cubic InAl3P4 [P-43m], In-site Be, chemically ordered alloy by DFT-r2SCAN => minimum Be–P interatomic distance in charge state -1 2.23 Å, Be displacement from the ideal lattice site, charge state -1 0.01 Å